Simulation summary

AlAuCuMn [F-43m], (1 1 0) face, 4.3 Å film
functional: DFT-PBEsol
DOS within ~0.2 eV of E_F: 0.516 states/eV per atom
largest single-site spin moment (m_max): 3.963 μ_B

MgPb6S7 [C2/m]
functional: DFT (LDA)
remark: doubtful: it includes the strain energy of another functional's geometry
heat of formation: -0.69 eV atom⁻¹

AuCa6Pt5 [Immm], (0 0 1) face, 14.7 Å film
functional: DFT-r2SCAN
remark: doubtful
work function Φ: 2.93 eV

MnNi2Ga3 [P4/mmm], (110) surface, 7.7 Å film
functional: DFT-HSE06
spin polarization near the Fermi level: -10.59 %
largest single-site spin moment (m_max): 4.255 μ_B

Pt2Te [P63/mmc], (0001) face, 4.3 Å film
functional: DFT-HSE06
DOS within ~0.2 eV of E_F: 0.611 states/eV per atom

Al4Cu2Ir2Ru [C2]
functional: BLYP
DOS within ~0.4 eV of E_F: 0.651 states/eV per atom

Ag2HgGeS3Se [Cm]
functional: r²SCAN+SOC
remark: doubtful: it includes the strain energy of another functional's geometry
heat of formation: -0.29 eV atom⁻¹

NbTa11 [Cmmm], (0 1 0) face, 7.0 Å film
functional: DFT-r2SCAN
mean NN distance: 2.795 angstrom
film thickness (nucleus to nucleus): 4.580 angstrom
minimum distance between any two atoms: 2.783 angstrom